DFT results

V4N2AsSb [P-6m2, hexagonal]
functional: mBEEF
DOS within ~0.2 eV of E_F: 0.824 states/eV per atom

NbMo2Se2Te4 [P3m1, trigonal]
functional: optB88-vdW
DOS within ~0.2 eV of E_F: 0.492 states/eV per atom